According to HSE06 on r²SCAN geometries, an O atom (neighbours Ga at 1.83 Å (which has 4 O), Zn at 1.95 Å (4 O), In at 2.06 Å (5 O); 2.53 Å from the defect) at an O vacancy (charge 0; the missing O was bonded to 1 In and 2 Zn; nearest metals Zn at 1.9 Å, In at 1.9 Å, Zn at 2.3 Å, Ga at 2.8 Å and Ga at 3.0 Å) in amorphous InGaZnO4 (remark: such values missed their lab check; a learned potential made the glass) has a ¹⁷O quadrupole coupling C_Q (eQV_zz/h) of 5.88 MHz and a quadrupole asymmetry parameter η of 0.42.